{"compound": "Cu interstitial in a-La₂O₃", "system": "q = +1, midgap Fermi level, mean over the most stable site in each supercell", "method": "r²SCAN", "remark": "not checked against measurements; a learned potential made the glass; the glass settled further in some cells", "solution energy (against bulk Cu) [eV]": 0.17, "solution energy (against a free Cu atom) [eV]": -3.73}
{"compound": "Ni₃Si (trinickel silicide)", "space_group": "Pm3̄m", "system": "Bᵢ, ground-state site, B–Ni coordination number 6, boron uptake from B₂H₆ with H₂ evolution", "method": "RPBE on rescaled r²SCAN geometries", "remark": "not checked against measurements", "solution energy (without zero-point energy) [eV]": 0.91, "solution energy (with zero-point energy from r2SCAN) [eV]": 0.62}
{"compound": "Sr interstitial in a-Si₃N₄", "system": "charge state 0, ground-state site in each structural model, averaged over models", "method": "DD-PBE0 on r²SCAN geometries", "remark": "not checked against measurements; a learned potential made the glass; the guest binds to a flaw of the glass in some cells", "solution energy (against a free Sr atom) [eV]": -3.22}
{"compound": "a-SiO₂ (1 OH per 6 Si, Si₃₆O₇₅H₆ supercell)", "system": "one HCl molecule, most favorable site in one cell, center to nearest glass atom 2.8 Å before insertion, shortest contact after insertion 1.86 Å for H–O", "method": "r²SCAN on r²SCAN+rVV10 geometries", "remark": "not checked against measurements; the glass is a bond-switching model", "solution energy (from the free gas, negative if bound) [eV]": -0.23}
{"compound": "Ru (elemental ruthenium)", "space_group": "P6₃/mmc", "system": "C–vacancy complex, C neighboring 5 Ru, incl. vacancy formation, μ_C from CH₄ with H₂ as product", "method": "r²SCAN+rVV10 on rescaled r²SCAN geometries", "remark": "not checked against measurements", "solution energy (without zero-point energy) [eV]": 4.87, "solution energy (with zero-point energy from r2SCAN) [eV]": 4.30}
{"compound": "Cs interstitial in a-Si₃N₄", "system": "q = +1, midgap Fermi level, mean over the most stable site in each supercell", "method": "r²SCAN", "remark": "not checked against measurements; a learned potential made the glass; the guest binds to a flaw of the glass in some cells; the glass settled further in some cells", "solution energy (against bulk Cs) [eV]": 1.21, "solution energy (against a free Cs atom) [eV]": 0.54}
{"compound": "a-SiO₂", "system": "one H2O molecule, most favorable site in one cell, center to nearest glass atom 2.82 Å before insertion, shortest contact after insertion 2.39 Å for H–O", "method": "rev-vdW-DF2 on r²SCAN+rVV10 geometries", "remark": "not checked against measurements; a learned potential made the glass", "solution energy (from the free gas, negative if bound) [eV]": -0.43}
{"compound": "an extra Y atom in amorphous Ta36Si14N50", "system": "relaxed from the largest voids, mean over sites", "method": "r²SCAN", "remark": "not checked against measurements; a learned potential made the glass; the glass settled further at some sites", "solution energy (against bulk Y) [eV]": -2.08}
{"compound": "an extra Co atom in hydrogenated amorphous silicon nitride (SiN:H) with 20% H", "system": "charge +2, Fermi level at mid-gap, mean over cells' lowest sites", "method": "r²SCAN+rVV10 on r²SCAN geometries", "remark": "not checked against measurements; the glass is a bond-switching model; the glass settled further in some cells; the guest binds to a flaw of the glass in some cells", "solution energy (against bulk Co) [eV]": 2.94, "solution energy (against a free Co atom) [eV]": -1.95}
{"compound": "amorphous Si₄₀O₄₀N₁₈C₁₀H₁₄ cell representing SiOCN with 11 at.% H", "system": "one NH3 molecule, most favorable site in one cell, center to nearest glass atom 1.99 Å before insertion, shortest contact after insertion 1.87 Å for N–H", "method": "rev-vdW-DF2 on r²SCAN+rVV10 geometries", "remark": "not checked against measurements; the glass is a bond-switching model", "solution energy (from the free gas, negative if bound) [eV]": -0.70}
{"compound": "Ge_i in a-SiN:H ([H] = 20 at.%)", "system": "q = +1, midgap Fermi level, mean over the most stable site in each supercell", "method": "HSE06 on r²SCAN geometries", "remark": "not checked against measurements; the glass is a bond-switching model; the guest binds to a flaw of the glass in some cells", "solution energy (against a free Ge atom) [eV]": -1.12}
{"compound": "In interstitial in a-Si₄O₅N₂", "system": "q = +2, midgap Fermi level, mean over the most stable site in each supercell", "method": "r²SCAN+rVV10 on r²SCAN geometries", "remark": "not checked against measurements; a learned potential made the glass", "solution energy (against bulk In) [eV]": 2.67, "solution energy (against a free In atom) [eV]": 0.02}
{"compound": "Ta₂C (ditantalum carbide)", "space_group": "P3̄m1", "system": "Co_Ta, rich conditions defined by equilibrium with the elemental solids or by vacancy formation energies falling to zero, other intermetallic or compound phases disregarded", "method": "RPBE on r²SCAN geometries", "remark": "not checked against measurements", "solution energy (Ta-rich, Co from bulk Co) [eV]": 2.51, "solution energy (C-rich, Co from bulk Co) [eV]": 1.52}
{"compound": "Os (osmium)", "space_group": "P6₃/mmc", "system": "Co_Os", "method": "PBEsol on r²SCAN geometries", "remark": "not checked against measurements", "solution energy (against bulk Co) [eV]": 0.44}
{"compound": "a-Si₄O₅N₂", "system": "one triplet O2 molecule, at the minimum-energy site of one simulation cell, centre 2.67 Å from the closest atom of the guest-free glass, closest contact O···O = 2.77 Å", "method": "rev-vdW-DF2 on r²SCAN+rVV10 geometries", "remark": "not checked against measurements; a learned potential made the glass; the search can miss sites where the gas takes an electron or reacts", "solution energy (from the free gas, negative if bound) [eV]": -0.12}
{"compound": "Si₅₂N₅₆H₁₆ supercell representing Si-rich amorphous SiN:H with 13 at% H", "system": "one H2O molecule, at the minimum-energy site of one simulation cell, centre 2.13 Å from the closest atom of the guest-free glass, closest contact H···H = 1.71 Å", "method": "PBE0-D3(BJ) on r²SCAN+rVV10 geometries", "remark": "not checked against measurements; the glass is a bond-switching model; for the intact gas, which may also react with the glass", "solution energy (from the free gas, negative if bound) [eV]": -0.70}
{"compound": "organosilicate glass (SiCOH) with 25% of its bridges as Si-CH₂-Si (Si₃₂C₁₆O₄₈H₃₂ model)", "system": "one NH3 molecule, most favorable site in one cell, center to nearest glass atom 2.53 Å before insertion, shortest contact after insertion 2.44 Å for H–O", "method": "r²SCAN+rVV10", "remark": "not checked against measurements; the glass is a bond-switching model", "solution energy (from the free gas, negative if bound) [eV]": -0.51, "zero-point correction to the solution energy [eV]": 0.05}
{"compound": "WC", "space_group": "P-6m2", "system": "interstitial Ag", "method": "optB86b-vdW on r²SCAN geometries", "remark": "not checked against measurements; it pushes an atom of C off its site", "solution energy (against bulk Ag) [eV]": 13.33}
{"compound": "7 at.% F-doped silica glass (SiOF) modeled as Si₃₆F₈O₆₈", "system": "one NO molecule, most favorable site in one cell, center to nearest glass atom 3 Å before insertion, shortest contact after insertion 3.03 Å for N–O", "method": "r²SCAN on r²SCAN+rVV10 geometries", "remark": "not checked against measurements; the glass is a bond-switching model; the search can miss sites where the gas takes an electron or reacts", "solution energy (from the free gas, negative if bound) [eV]": -0.14}
{"compound": "TiAl₃ (titanium trialuminide)", "space_group": "I4/mmm", "system": "Ga_Al, energetically preferred site among the inequivalent ones", "method": "RPBE on r²SCAN geometries", "remark": "not checked against measurements", "solution energy (against bulk Ga and bulk Al) [eV]": -0.01}
{"compound": "amorphous carbon-doped silicon oxide (SiCOH) with a methyl/Si molar ratio of unity (represented by Si₂₂C₂₂O₃₃H₆₆)", "system": "one CO2 molecule, most favorable site in one cell, center to nearest glass atom 2.34 Å before insertion, shortest contact after insertion 2.45 Å for O–H", "method": "r²SCAN on r²SCAN+rVV10 geometries", "remark": "not checked against measurements; the glass is a bond-switching model", "solution energy (from the free gas, negative if bound) [eV]": -0.10}
{"compound": "a-Al₂O₃", "system": "one N2 molecule, most favorable site in one cell, center to nearest glass atom 2.16 Å before insertion, shortest contact after insertion 2.36 Å for N–O", "method": "r²SCAN+rVV10", "remark": "not checked against measurements; a learned potential made the glass; for the intact gas, which may also react with the glass", "solution energy (from the free gas, negative if bound) [eV]": 0.90, "zero-point correction to the solution energy [eV]": 0.06}
{"compound": "AuAl₂ (gold dialuminide)", "space_group": "Fm3̄m", "system": "nitrogen trapped by the aluminum vacancy, N adjacent to 4 Al, after one lattice Au hops into the Al vacancy, counting the cost of creating the vacancy, N₂ gas as N source, pure Al as sink for the removed atom", "method": "PBEsol on rescaled r²SCAN geometries", "remark": "not checked against measurements", "solution energy (without zero-point energy) [eV]": 1.75, "solution energy (with zero-point energy from r2SCAN) [eV]": 1.76}
{"compound": "Zn interstitial in a-MgAl₂O₄", "system": "q = +2, midgap Fermi level, mean over the most stable site in each supercell", "method": "PBEsol on r²SCAN geometries", "remark": "not checked against measurements; a learned potential made the glass", "solution energy (against bulk Zn) [eV]": 0.32, "solution energy (against a free Zn atom) [eV]": -1.26}
{"compound": "phosphosilicate glass with one P to eight Si (modelled as Si32P4O74)", "system": "one CO2 molecule, at one cell's lowest site, centred 2.7 Å from the nearest atom of the undisturbed glass, closest contact C to O 2.86 Å", "method": "r²SCAN on r²SCAN+rVV10 geometries", "remark": "not checked against measurements; the glass is a bond-switching model; bonds of the glass change", "solution energy (from the free gas, negative if bound) [eV]": -0.10}
{"compound": "amorphous silicon oxycarbide with 9% C and no H (modelled as Si42C10O64)", "system": "one Cl2 molecule, at one cell's lowest site, centred 3.26 Å from the nearest atom of the undisturbed glass, closest contact Cl to O 3.04 Å", "method": "PBE0-D3(BJ) on r²SCAN+rVV10 geometries", "remark": "not checked against measurements; the glass is a bond-switching model; for the intact gas, which may also react with the glass", "solution energy (from the free gas, negative if bound) [eV]": -0.64}
{"compound": "TiSi₂ (titanium disilicide)", "space_group": "Fddd", "system": "Cᵢ, lowest-energy site, C coordinated by 4 Si, relative to C in diamond", "method": "PBEsol on rescaled r²SCAN geometries", "remark": "not checked against measurements", "solution energy (without zero-point energy) [eV]": 1.91}
{"compound": "organosilicate glass (SiCOH) with one methyl group to three Si (modelled as Si30C10O55H30)", "system": "one HF molecule, at one cell's lowest site, centred 2.27 Å from the nearest atom of the undisturbed glass, closest contact H to O 1.67 Å", "method": "r²SCAN+rVV10", "remark": "not checked against measurements; the glass is a bond-switching model", "solution energy (from the free gas, negative if bound) [eV]": -0.53, "zero-point correction to the solution energy [eV]": 0.08}
{"compound": "TiAl (titanium monoaluminide)", "space_group": "P4/mmm", "system": "fluorine trapped by the aluminum vacancy, F coordinated by 4 Ti, vacancy formation energy included, F from HF releasing H₂, removed Al referenced to elemental Al", "method": "RPBE on rescaled r²SCAN geometries", "remark": "not checked against measurements; run without spin, though r2SCAN would give the crystal moments", "solution energy (without zero-point energy) [eV]": 2.03, "solution energy (with zero-point energy from r2SCAN) [eV]": 1.98}
{"compound": "Cu (copper)", "space_group": "Fm3̄m", "system": "Cl–vacancy complex, Cl neighboring 12 Cu, incl. vacancy formation, μ_Cl from HCl with H₂ as product", "method": "r²SCAN+rVV10 on rescaled r²SCAN geometries", "remark": "not checked against measurements", "solution energy (without zero-point energy) [eV]": 2.55, "solution energy (with zero-point energy from r2SCAN) [eV]": 2.52}
{"compound": "Cu interstitial in a-Hf₄₁Si₁₁N₄₈", "system": "relaxed from the largest voids, site-averaged", "method": "r²SCAN", "remark": "not checked against measurements; a learned potential made the glass", "solution energy (against bulk Cu) [eV]": 0.59}
{"compound": "Ru interstitial in a-Ni₅₅W₄₅", "system": "relaxed from the largest voids, site-averaged", "method": "r²SCAN", "remark": "not checked against measurements; a learned potential made the glass", "solution energy (against bulk Ru) [eV]": -0.02, "solution energy at the easiest hop's saddle (against bulk Ru) [eV]": 2.40}